Crystal  Space group  System  lab value  Theory  Result
AlSiGeTaO8  I-4m2  +1% biaxial strain in the (001) plane, other dimensions held  -  LDA  calculated lowest direct band-gap energy E_dir 3.977 eV
molybdenum diphosphide (MoP2)  C2/m, monoclinic  uniaxial strain ε = +2% along [010]  -  GGA-PBEsol  V/N 14.5 Å³/atom
2H-silicon carbide  -  from an initial WZ structure  SiC (3C, F-43m): smallest direct gap = 6.0 eV (298 K)  HSEsol  calculated lowest direct band-gap energy E_dir 4.940 eV
PtCuAl  F-43m, cubic  -  -  EAM (force field)  incompressibility 135 GPa